Simulation summary

At the LAK on r²SCAN geometries level, a Zn atom (bonded to 4 O at 1.90 to 2.17 Å) in amorphous InGaZnO4 generated with a cooling rate of 270 K/ps (defect-free, melt-quenched sample 7) (remark: such values missed their lab check; a learned potential made the glass) shows a quadrupole coupling C_Q of ⁶⁷Zn of 31.7 MHz.